Simulation summary

r2SCAN predicts that tetragonal LaCu₂InSn (space group P4/nmm) has an imaginary dielectric function ε2 (interband only) at 3 eV of 11 and an imaginary dielectric function ε2 (interband only) at 5 eV of 8.3.
r2SCAN predicts that trigonal Hf₂ZrC₃ (space group P3̄m1) has an imaginary dielectric function ε2 (interband only) at 3 eV of 10 and an imaginary dielectric function ε2 (interband only) at 5 eV of 9.3.
r2SCAN gives Ta2Ru5P (space group Pbam) an imaginary dielectric function ε2 (interband only) at 0.5 eV of 63, an imaginary dielectric function ε2 (interband only) at 0.75 eV of 42, an imaginary dielectric function ε2 (interband only) at 1 eV of 27, an imaginary dielectric function ε2 (interband only) at 1.25 eV of 29, an imaginary dielectric function ε2 (interband only) at 1.5 eV of 30 and an imaginary dielectric function ε2 (interband only) at 2 eV of 26.
r2SCAN predicts that Y2RuPtAl4 (space group Amm2) has an imaginary dielectric function ε2 (interband only) at 0.5 eV of 72, an imaginary dielectric function ε2 (interband only) at 0.75 eV of 40, an imaginary dielectric function ε2 (interband only) at 1 eV of 33, an imaginary dielectric function ε2 (interband only) at 1.25 eV of 20, an imaginary dielectric function ε2 (interband only) at 1.5 eV of 18 and an imaginary dielectric function ε2 (interband only) at 2 eV of 17.
r2SCAN gives hexagonal ZrRhSi (space group P6̄2m) an imaginary dielectric function ε2 (interband only) at 0.5 eV of 35, an imaginary dielectric function ε2 (interband only) at 0.75 eV of 31, an imaginary dielectric function ε2 (interband only) at 1 eV of 22, an imaginary dielectric function ε2 (interband only) at 1.25 eV of 25, an imaginary dielectric function ε2 (interband only) at 1.5 eV of 26 and an imaginary dielectric function ε2 (interband only) at 2 eV of 22.
r2SCAN predicts that orthorhombic ordered BaSn₀.₅Ge₁.₅ (space group Fmmm) has an imaginary dielectric function ε2 (interband only) at 3 eV of 11 and an imaginary dielectric function ε2 (interband only) at 5 eV of 6.4.
r2SCAN predicts that CaPtZnGa2 (space group Imm2) has an imaginary dielectric function ε2 (interband only) at 3 eV of 7.9 and an imaginary dielectric function ε2 (interband only) at 5 eV of 6.3.
r2SCAN gives AuSe (space group C2/c) an imaginary dielectric function ε2 (interband only) at 3 eV of 7.2 and an imaginary dielectric function ε2 (interband only) at 5 eV of 11.
r2SCAN gives Nb2MoPd (space group P4/mmm) an imaginary dielectric function ε2 (interband only) at 0.5 eV of 67, an imaginary dielectric function ε2 (interband only) at 0.75 eV of 55, an imaginary dielectric function ε2 (interband only) at 1 eV of 37, an imaginary dielectric function ε2 (interband only) at 1.25 eV of 27, an imaginary dielectric function ε2 (interband only) at 1.5 eV of 26 and an imaginary dielectric function ε2 (interband only) at 2 eV of 33.
r2SCAN gives rhombohedral LuPt₂Cu₃ (space group R3m) an imaginary dielectric function ε2 (interband only) at 0.5 eV of 22, an imaginary dielectric function ε2 (interband only) at 0.75 eV of 65, an imaginary dielectric function ε2 (interband only) at 1 eV of 54, an imaginary dielectric function ε2 (interband only) at 1.25 eV of 43, an imaginary dielectric function ε2 (interband only) at 1.5 eV of 34 and an imaginary dielectric function ε2 (interband only) at 2 eV of 24.
r2SCAN predicts that orthorhombic La₂Pd₃Si (space group Pmm2) has an imaginary dielectric function ε2 (interband only) at 0.5 eV of 52, an imaginary dielectric function ε2 (interband only) at 0.75 eV of 51, an imaginary dielectric function ε2 (interband only) at 1 eV of 28, an imaginary dielectric function ε2 (interband only) at 1.25 eV of 29, an imaginary dielectric function ε2 (interband only) at 1.5 eV of 24 and an imaginary dielectric function ε2 (interband only) at 2 eV of 14.
r2SCAN predicts that PbTaS2 (space group P63/mmc) has an imaginary dielectric function ε2 (interband only) at 0.5 eV of 14, an imaginary dielectric function ε2 (interband only) at 0.75 eV of 8.5, an imaginary dielectric function ε2 (interband only) at 1 eV of 10, an imaginary dielectric function ε2 (interband only) at 1.25 eV of 5.3, an imaginary dielectric function ε2 (interband only) at 1.5 eV of 15 and an imaginary dielectric function ε2 (interband only) at 2 eV of 8.6.
r2SCAN predicts that tetragonal Ba₂MgPd₃As₄ (space group P4̄m2) has an imaginary dielectric function ε2 (interband only) at 3 eV of 7.6 and an imaginary dielectric function ε2 (interband only) at 5 eV of 7.5.
r2SCAN gives tetragonal Sc₂MgFe (space group P4/mmm) an imaginary dielectric function ε2 (interband only) at 3 eV of 9.5 and an imaginary dielectric function ε2 (interband only) at 5 eV of 6.1.
r2SCAN predicts that CaLaIr (space group Pnma) has an imaginary dielectric function ε2 (interband only) at 0.5 eV of 49, an imaginary dielectric function ε2 (interband only) at 0.75 eV of 38, an imaginary dielectric function ε2 (interband only) at 1 eV of 28, an imaginary dielectric function ε2 (interband only) at 1.25 eV of 23, an imaginary dielectric function ε2 (interband only) at 1.5 eV of 16 and an imaginary dielectric function ε2 (interband only) at 2 eV of 11.
r2SCAN gives LaMnAgGe2 (space group I-4m2) an imaginary dielectric function ε2 (interband only) at 0.5 eV of 12, an imaginary dielectric function ε2 (interband only) at 0.75 eV of 30, an imaginary dielectric function ε2 (interband only) at 1 eV of 32, an imaginary dielectric function ε2 (interband only) at 1.25 eV of 20, an imaginary dielectric function ε2 (interband only) at 1.5 eV of 17 and an imaginary dielectric function ε2 (interband only) at 2 eV of 17.
r2SCAN gives rhombohedral Ag₃ZnAl₃ (space group R3m) an imaginary dielectric function ε2 (interband only) at 3 eV of 11 and an imaginary dielectric function ε2 (interband only) at 5 eV of 2.7.
r2SCAN gives tetragonal Y₂AuZn (space group P4/mmm) an imaginary dielectric function ε2 (interband only) at 0.5 eV of 54, an imaginary dielectric function ε2 (interband only) at 0.75 eV of 56, an imaginary dielectric function ε2 (interband only) at 1 eV of 39, an imaginary dielectric function ε2 (interband only) at 1.25 eV of 22, an imaginary dielectric function ε2 (interband only) at 1.5 eV of 18 and an imaginary dielectric function ε2 (interband only) at 2 eV of 11.
r2SCAN predicts that tetragonal FrPbSn (space group P4/nmm) has an imaginary dielectric function ε2 (interband only) at 3 eV of 17 and an imaginary dielectric function ε2 (interband only) at 5 eV of 3.4.
r2SCAN predicts that Ca2Au6Ge (space group Fm-3m) has an imaginary dielectric function ε2 (interband only) at 0.5 eV of 72, an imaginary dielectric function ε2 (interband only) at 0.75 eV of 50, an imaginary dielectric function ε2 (interband only) at 1 eV of 24, an imaginary dielectric function ε2 (interband only) at 1.25 eV of 13, an imaginary dielectric function ε2 (interband only) at 1.5 eV of 9.0 and an imaginary dielectric function ε2 (interband only) at 2 eV of 15.
r2SCAN predicts that orthorhombic Hf₃NiIr₂ZnGa₂ (space group Amm2) has an imaginary dielectric function ε2 (interband only) at 0.5 eV of 58, an imaginary dielectric function ε2 (interband only) at 0.75 eV of 41, an imaginary dielectric function ε2 (interband only) at 1 eV of 28, an imaginary dielectric function ε2 (interband only) at 1.25 eV of 19, an imaginary dielectric function ε2 (interband only) at 1.5 eV of 30 and an imaginary dielectric function ε2 (interband only) at 2 eV of 22.
r2SCAN predicts that hexagonal Mg₂Ni has an imaginary dielectric function ε2 (interband only) at 0.5 eV of 81, an imaginary dielectric function ε2 (interband only) at 0.75 eV of 34, an imaginary dielectric function ε2 (interband only) at 1 eV of 24, an imaginary dielectric function ε2 (interband only) at 1.25 eV of 18, an imaginary dielectric function ε2 (interband only) at 1.5 eV of 18 and an imaginary dielectric function ε2 (interband only) at 2 eV of 19.
r2SCAN gives monoclinic La₈Au₂In (space group C2/m) an imaginary dielectric function ε2 (interband only) at 3 eV of 8.3 and an imaginary dielectric function ε2 (interband only) at 5 eV of 5.8.
r2SCAN gives CaRhSn (space group P-62m) an imaginary dielectric function ε2 (interband only) at 3 eV of 8.9 and an imaginary dielectric function ε2 (interband only) at 5 eV of 5.0.
r2SCAN predicts that cubic Y₃Ni₆Ge₂ (space group Im3̄m) has an imaginary dielectric function ε2 (interband only) at 3 eV of 11 and an imaginary dielectric function ε2 (interband only) at 5 eV of 6.5.
r2SCAN predicts that La5Rh2Ge5 (space group C2/m) has an imaginary dielectric function ε2 (interband only) at 0.5 eV of 58, an imaginary dielectric function ε2 (interband only) at 0.75 eV of 42, an imaginary dielectric function ε2 (interband only) at 1 eV of 38, an imaginary dielectric function ε2 (interband only) at 1.25 eV of 26, an imaginary dielectric function ε2 (interband only) at 1.5 eV of 19 and an imaginary dielectric function ε2 (interband only) at 2 eV of 15.
r2SCAN gives cubic BaAg₄F₁₂ (space group Im3̄m) an imaginary dielectric function ε2 (interband only) at 0.5 eV of 8.5, an imaginary dielectric function ε2 (interband only) at 0.75 eV of 10, an imaginary dielectric function ε2 (interband only) at 1 eV of 8.7, an imaginary dielectric function ε2 (interband only) at 1.25 eV of 7.0, an imaginary dielectric function ε2 (interband only) at 1.5 eV of 5.7 and an imaginary dielectric function ε2 (interband only) at 2 eV of 1.1.
r2SCAN gives monoclinic Sc₂Ag₈Zn (space group C2/m) an imaginary dielectric function ε2 (interband only) at 3 eV of 13 and an imaginary dielectric function ε2 (interband only) at 5 eV of 4.2.
r2SCAN gives cubic Ni₃Al₇ (space group Im3̄m) an imaginary dielectric function ε2 (interband only) at 3 eV of 24 and an imaginary dielectric function ε2 (interband only) at 5 eV of 8.1.
r2SCAN gives tetragonal La₂Rh₄AuGe₃ (space group P4̄m2) an imaginary dielectric function ε2 (interband only) at 0.5 eV of 71, an imaginary dielectric function ε2 (interband only) at 0.75 eV of 44, an imaginary dielectric function ε2 (interband only) at 1 eV of 37, an imaginary dielectric function ε2 (interband only) at 1.25 eV of 30, an imaginary dielectric function ε2 (interband only) at 1.5 eV of 23 and an imaginary dielectric function ε2 (interband only) at 2 eV of 18.
r2SCAN predicts that YCu4In6 (space group I-42m) has an imaginary dielectric function ε2 (interband only) at 3 eV of 11 and an imaginary dielectric function ε2 (interband only) at 5 eV of 4.6.
r2SCAN predicts that tetragonal CrNi₉Ge₂ (space group P4/mmm) has an imaginary dielectric function ε2 (interband only) at 3 eV of 13 and an imaginary dielectric function ε2 (interband only) at 5 eV of 7.2.